First-principles data

According to r2SCAN+rVV10, tetragonal Hf5Ru4Co [P4/mmm] has a mean atomic volume of 16.4 Å³ per atom.